DFT results

formula, symmetry, case, method, remark, result
low-density a-InGaZnO4 model with ρ = 5.24 g·cm⁻³, -, "Ga atom (bonded to 4 O; 3.74 Å from the defect) at an O vacancy holding two H (charge 0; as two H on metals; the missing O was bonded to 2 Ga and 1 Zn; nearest metals Ga at 1.9 Å, Zn at 2.1 Å, Ga at 2.2 Å, In at 3.4 Å and Ga at 3.7 Å)", HSE06 on r²SCAN geometries, "such values missed their lab check; a learned potential made the glass; the sign means little, as η is near 1", NQCC C_Q for Ga-71 16.0 MHz
the aqueous cleavage of the Si-F bond of Si(OSiH3)3-F (a cluster model of fluorinated SiO2) by water (helped by F⁻), -, "3 further explicit waters, etchant at 1 mol/L, associative path", ωB97M-V/SMD//B3LYP-D4, this method missed its lab check, "electronic energy of the reactant complex relative to the isolated reactants -52.0 kJ/mol; electronic energy of the first transition state (Si-O bond formation) relative to the separated reactants -28.7 kJ/mol; E_el(INT1, adduct) − E_el(separated reactants) -42.9 kJ/mol; relative electronic energy of TS2 (2 H transfers, separated reactants as zero) -22.8 kJ/mol; electronic energy of the second intermediate (adduct) relative to the isolated reactants -44.0 kJ/mol; relative electronic energy of TS3 (Si-F scission, separated reactants set to zero) -24.6 kJ/mol"
*MoF6 + *H → *MoF5 + *HF on Mo(111), -, -, RPBE//rev-vdW-DF2, "only an estimate, as no saddle converged; further bonds break past the saddle", ΔE‡ from the separately adsorbed reactants 0.59 eV
"Ir/Cu(2 ML)/Ir(111) with the overlayer pseudomorphic, single adatom", -, -, r²SCAN+rVV10, "not checked against measurements; the adatom is metastable, as it's lower once it enters or rearranges the surface; it's partly embedded in the top layer; the program warned about an electronic state; the added element's arrangement is assumed", E_a for hopping along the fast-diffusion direction 0.477 eV; activation energy for adatom exchange with a surface atom 0.032 eV
Se + Pt system (two neutral atoms in free space), -, "lowest potential curve found, separated-atom asymptote set to zero", scalar-relativistic Hartree-Fock, "not checked against measurements; lacks spin-orbit coupling, which matters here", interaction energy at a separation of 1.8 Å 2.430 eV; interaction energy at a separation of 2 Å -0.410 eV
2×1 reconstruction of the clean Si(001) surface, -, "reaction SiHCl3(g) → SiCl3* + H* (dissociative adsorption; SiCl3 goes to the Ge atom and H to the Si atom) at the two atoms of one dimer (bare Si and bare Ge), surface cell area 2.36 nm²", HSE06-D3(BJ)//r²SCAN+rVV10, r2SCAN+rVV10 missed its lab check on barriers, activation energy from the adsorbed state 0.44 eV; saddle-point energy relative to the separated reactants -0.14 eV; energy barrier of the reverse step 2.20 eV; energetic span of the reaction path (largest rise from any state to a later one) 0.44 eV
free-standing 1T-SnS2 monolayer with Al at the Sn site, -, -, r²SCAN+rVV10+SOC, one charge is never the lowest in HSE06 (negative U); such values missed their lab check, "(+/0) thermodynamic transition level above the valence band edge 0.77 eV; (+/0) thermodynamic transition level below the conduction band edge 1.18 eV; Fermi-level position of the +1/0 charge-state transition, with the vacuum level as zero -6.34 eV; (0/-) thermodynamic transition level above the valence band edge 0.44 eV; (0/-) thermodynamic transition level below the conduction band edge 1.51 eV; Fermi-level position of the 0/-1 charge-state transition, with the vacuum level as zero -6.67 eV"
cubic TiFe, Pm-3m, at the r2SCAN equilibrium geometry, LAK + Boltzmann transport with a constant mean free path, not checked against measurements, "transverse ordinary magnetoresistance Δρ/ρ_0 (three-axis mean, B × mean free path = 100 T·nm) 0.57 %; transverse ordinary magnetoresistance Δρ/ρ_0 (three-axis mean, B × mean free path = 1000 T·nm) 43 %; ordinary (orbital) longitudinal magnetoresistance averaged over three axes at a field–mean-free-path product of 100 T nm 0.032 %; ordinary (orbital) longitudinal magnetoresistance averaged over three axes at a field–mean-free-path product of 1000 T nm 0.57 %"
amorphous InZnO_x (In/Zn = 1/5), -, "O atom (bonded to 4 Zn; 3.55 Å from the defect) at interstitial H (charge -1; as H on metal; nearest metals Zn at 1.6 Å, In at 2.1 Å, Zn at 2.6 Å, Zn at 3.2 Å and Zn at 3.2 Å)", r2SCAN meta-GGA, "not checked against measurements; a learned potential made the glass; usually not the lowest form at this charge; without the cell's charged background, about 0.2 eV higher per unit of positive charge; with the core hole its sign may differ", initial-state O 1s core-level shift (CLS) from the mean O binding energy in the defect-free film 0.19 eV; initial-state ΔBE(O 1s) vs. the same atom without the defect 0.00 eV
the aqueous equilibrium [Pd(NO3)(H2O)3]⁺ ⇌ [Pd(NO3)(OH)(H2O)2] + H⁺, -, "ligand, in any protonation state: nitrate", PBE0-D3(BJ)/SMD//B3LYP-D4 with 12 explicit outer waters, the same calculation in ωB97M-V/SMD missed its lab check; the method's mean absolute error on like measurements is 2.2 log units, pKa value at 25 °C 3.3
amorphous SiC:H with a hydrogen content of 42 at.% (simulation cell Si40C44H60), -, "reaction Si-CH3 + HCl → Si-Cl + CH4 of one molecule with one Si-CH3 bond, at one 1.87 Å bond picked for a low transition state, with the attacked Si bonded to 1 H and 3 C, and the leaving C to 3 H and 1 Si at angles of 107°, 112° and 114° to the bond", r²SCAN+rVV10, this method missed its lab check on reaction energies; the glass is a bond-switching model, "reaction energy (relative to the gas-phase molecule and pristine glass, by-product in the gas phase, negative if exothermic) -1.23 eV"
clean W(110) single-crystal surface, -, "ordered monolayer of the carboxylic acid C19H38O2 (R-COOH → RCOO* + ½ H2, R = octadecyl), 3.54 × 10¹⁴ molecules/cm², 1 per cell", rev-vdW-DF2, "a carboxylate has bent over, and binds through its carbon too", number of gauche defects in the chains 0 per cell; average number of bonds anchoring the adsorbate to the surface 6 per molecule; average O–W bond length (molecule–surface) 2.19 angstrom; average C–W bond length (molecule–surface) 2.46 angstrom